Computed values

1. a-In–Ga–Zn–O with cation ratio In:Ga:Zn = 2:3:1, O atom (bonded to 1 In, 1 Ga and 2 Zn; 2.79 Å from the defect) at interstitial H (charge -1; as H on metal; nearest metals Zn at 1.7 Å, Zn at 2.0 Å, In at 2.4 Å, In at 2.8 Å and Ga at 3.6 Å): LAK on r²SCAN geometries (remark: such values missed their lab check; a learned potential made the glass; usually not the lowest form at this charge; includes a lasting rearrangement of the glass) quadrupole coupling C_Q of ¹⁷O -2.05 MHz
2. Ga2O3 with an amorphous structure, O atom (bonded to 3 Ga at 1.87 to 1.91 Å) (the lower in coupling of 2 such), defect-free, melt-quenched sample 7: r²SCAN with semicore states (remark: such values missed their lab check; a learned potential made the glass) quadrupole coupling C_Q of ¹⁷O 6.29 MHz
3. amorphous In-Ga-O with In:Ga = 1:5, O atom (bonded to 3 Ga; 2.79 Å from the defect) at an O vacancy (charge 0; the missing O was bonded to 3 Ga; nearest metals Ga at 1.7 Å, Ga at 2.2 Å, Ga at 2.2 Å, Ga at 3.4 Å and Ga at 3.5 Å): LAK on r²SCAN geometries (remark: such values missed their lab check; a learned potential made the glass; includes a lasting rearrangement of the glass) quadrupole coupling C_Q of ¹⁷O 4.30 MHz
4. amorphous Ga-Zn-O with Ga:Zn = 2:1, O atom (bonded to 2 Ga and 1 Zn; 2.95 Å from the defect) at interstitial H (charge -1; as H on metal; nearest metals Ga at 1.6 Å, Zn at 1.8 Å, Zn at 3.0 Å, Ga at 3.4 Å and Ga at 3.4 Å): r2SCAN (remark: such values missed their lab check; a learned potential made the glass; usually not the lowest form at this charge) quadrupole coupling C_Q of ¹⁷O 5.74 MHz, field-gradient asymmetry η 0.08
5. a-In–Ga–Zn–O with cation ratio In:Ga:Zn = 2:1:3, O atom (bonded to 4 In at 2.11 to 2.22 Å), defect-free, melt-quenched sample 7: LAK on r²SCAN geometries (remark: such values missed their lab check; a learned potential made the glass) quadrupole coupling C_Q of ¹⁷O 1.99 MHz
6. a-In–Ga–Zn–O with cation ratio In:Ga:Zn = 3:2:1, O atom (bonded to 3 Ga at 1.84 to 1.88 Å), defect-free, melt-quenched sample 6: r²SCAN with semicore states (remark: such values missed their lab check; a learned potential made the glass) quadrupole coupling C_Q of ¹⁷O 6.25 MHz
7. amorphous In-Ga-Zn oxide (In:Ga:Zn = 3:1:2), O atom (bonded to 2 In and 2 Zn; 3.78 Å from the defect) at an O vacancy with one H 2.1 Å away (charge -1; as H on metal; the missing O was bonded to 3 In; the metals nearest to the vacant site are In at 1.8 Å, In at 2.1 Å, In at 2.5 Å, In at 3.7 Å and In at 3.7 Å): LAK on r²SCAN geometries (remark: such values missed their lab check; a learned potential made the glass; the structure isn't a minimum in HSE06; it may ionize in a larger cell; metals trap two of the electrons, and in HSE06 such forms are almost never as stable as charge +1) quadrupole coupling C_Q of ¹⁷O 2.06 MHz
8. amorphous In-Zn-O with In:Zn = 1:3, O atom (bonded to 4 Zn; 3.26 Å from the defect) (the higher in coupling of 2 such) at an O vacancy with one H 3.5 Å away (charge -1; as H on metal; the missing O was bonded to 1 In and 3 Zn; the metals nearest to the vacant site are Zn at 1.5 Å, Zn at 2.0 Å, Zn at 2.1 Å, In at 2.1 Å and In at 3.5 Å): HSE06 on r²SCAN geometries (remark: such values missed their lab check; a learned potential made the glass; it may ionize in a larger cell; metals trap two of the electrons, and in HSE06 such forms are almost never as stable as charge +1) quadrupole coupling C_Q of ¹⁷O 1.77 MHz
9. amorphous In-Zn-O with In:Zn = 1:2, O atom (bonded to 2 In and 1 Zn at 1.92 to 2.08 Å), defect-free, melt-quenched sample 5: r²SCAN with semicore states (remark: such values missed their lab check; a learned potential made the glass; the sign means little, as η is near 1) quadrupole coupling C_Q of ¹⁷O 4.41 MHz
10. a-In–Ga–Zn–O with cation ratio In:Ga:Zn = 1:1:2, O atom (bonded to 1 In and 2 Zn; 2.28 Å from the defect) at an O vacancy (charge +2; the missing O was bonded to 2 In and 2 Zn; nearest metals Zn at 2.3 Å, In at 2.3 Å, In at 2.4 Å, Zn at 2.9 Å and Zn at 3.2 Å): r2SCAN (remark: such values missed their lab check; a learned potential made the glass; includes a lasting rearrangement of the glass) quadrupole coupling C_Q of ¹⁷O 3.29 MHz, field-gradient asymmetry η 0.44
11. amorphous In-Zn-O with In:Zn = 5:1, O atom (bonded to 3 In; 2.99 Å from the defect) at interstitial H (charge -1; as a hydroxyl; nearest metals In at 2.7 Å, In at 2.7 Å, In at 2.9 Å, In at 3.3 Å and In at 3.3 Å): LAK on r²SCAN geometries (remark: such values missed their lab check; a learned potential made the glass; metals trap two of the electrons, and in HSE06 such forms are almost never as stable as charge +1; includes a lasting rearrangement of the glass) quadrupole coupling C_Q of ¹⁷O 3.27 MHz
12. amorphous Ga-Zn-O with Ga:Zn = 1:1, O atom (bonded to 2 Ga and 1 Zn; 2.53 Å from the defect) at an O vacancy (charge 0; the missing O was bonded to 1 Ga and 3 Zn; nearest metals Zn at 1.5 Å, Zn at 1.6 Å, Zn at 1.9 Å, Ga at 1.9 Å and Zn at 3.7 Å): LAK on r²SCAN geometries (remark: such values missed their lab check; a learned potential made the glass) quadrupole coupling C_Q of ¹⁷O -4.89 MHz